{"compound": "Hf3ZrCo2", "space_group": "Pmc21", "system": "(110) surface, 7.6 Å film", "method": "HISS", "calculated band gap [eV]": 0.00}
{"compound": "LuPdAl", "space_group": "P31m", "system": "Ag substituting for Pd (6-fold site), 1 in 9", "method": "rev-vdW-DF2", "remark": "doubtful: it includes the strain energy of another functional's geometry", "substitution energy [eV]": 1.65}
{"compound": "Ta7Ni6", "space_group": "R-3m", "system": "(10-11) surface, 8.3 Å film", "method": "HSE06", "work function [eV]": 4.31}
{"compound": "Y₂Pd₂In", "space_group": "P4/mbm", "system": "(100) facet, film thickness 11.5 Å", "method": "HSE06", "work function [eV]": 3.18}